Calculations on intermetallic ScPd8Sn2 (space group Immm, No. 71) with r²SCAN yield a R(450 nm) of 56 %, a R(550 nm) of 54 %, a R(633 nm) of 58 % and a R(650 nm) of 59 %.
With r²SCAN, we obtain for Nb3AlC (space group Cmcm) an interband part of Im ε(ω) at a photon energy of 0.5 eV of 47, an interband part of Im ε(ω) at a photon energy of 0.75 eV of 38, an interband part of Im ε(ω) at a photon energy of 1 eV of 32, an interband part of Im ε(ω) at a photon energy of 1.25 eV of 28, an interband part of Im ε(ω) at a photon energy of 1.5 eV of 29 and an interband part of Im ε(ω) at a photon energy of 2 eV of 22.